DFT results

[r2SCAN] VW2Mo2 in R-3m, rhombohedral: mean Bader basin volume (V) = 10.4 Å³, mean Bader basin volume (W) = 17.2 Å³, mean Bader basin volume (Mo) = 15.8 Å³
[r2SCAN] DyRhSn in P-62m, hexagonal: mean Bader basin volume (Dy) = 16.3 Å³, mean Bader basin volume (Rh) = 23.1 Å³, mean Bader basin volume (Sn) = 22.9 Å³